Calculated properties

Q: What does DFT (PBEsol) give for TaNbRu2 in #99 (+1.5% biaxial strain in the (110) plane)?
A: The density of states within about 0.4 eV of the Fermi level is 0.842 states/eV per atom and the mean in-plane stress, positive in tension is 4.679 GPa.